Simulation summary

Crystal  System  Method  Remark  Total IR int. of their str. modes (after step, out-of-plane E-field) [km/mol]
otherwise H-covered Si(110)  cell's unreacted Si-H bonds (9, held in place) around the step GeH3* → GeH* + H2(g) (at two bonded surface atoms (Ge-GeH3 and Ge-H)), 1.3 nm² cell  PBEsol Born charges  not checked against measurements; the product may have lower forms; rough, from few k-points  46